wurtzite gallium mononitride (space group P6₃mc), Mn_{Ga}-V_{N} pair, charge 0, spin 5/2, about Cs symmetry, nucleus: Ga with 4 N at 1.94 to 1.97 Å, 5.13 Å from the atom with the most spin; r2SCAN on HSE06 geometries; ⁶⁹Ga nuclear quadrupole coupling eQV_zz/h: 6.78 MHz; net unpaired spin inside the atomic Voronoi polyhedron: 0.005 electrons